Simulation summary

Q: What does r2SCAN on r2SCAN+rVV10 geometries give for a vacuum-separated Hf0.5Zr0.5O2 (101) slab containing 8 cation planes and constructed from the non-centrosymmetric orthorhombic structure (space group Pca2_1) (polar c axis, layer-by-layer Hf/Zr ordering, coverage of 2 H2O on each face with 1 H⁺ relocated from the positive to the negative face, both per 37 Å²) (remark: not checked against measurements; sensitive to the arrangement of H)?
A: The vacuum level (VL) offset of the +P face with respect to the −P face is 1.27 eV.

Q: What does HSE06 on r2SCAN+rVV10 geometries give for a vacuum-separated ZrO2 (101) slab containing 8 cation planes and constructed from the non-centrosymmetric orthorhombic structure (space group Pca2_1) (polar axis [001], adsorbates: F⁻ (positive face) and H⁺ (negative face), 1 each per 37 Å²) (remark: not checked against measurements; sensitive to the arrangement of H)?
A: The vacuum level (VL) offset of the +P face with respect to the −P face is 0.75 eV and the ionisation energy change ΔIE from the bare film (bulk band-edge reference, two-face average) is -0.29 eV.

Task: estimate the r2SCAN on r2SCAN+rVV10 geometries result for a vacuum-separated HfO2 (111) slab containing 5 cation planes and constructed from the non-centrosymmetric orthorhombic structure (space group Pca2_1) (polar axis: c, surface substitution: O by NH, 2 per face, cell area: 45 Å²) (remark: not checked against measurements; sensitive to the arrangement of H).
Answer: vacuum level (VL) offset of the +P face with respect to the −P face -1.49 eV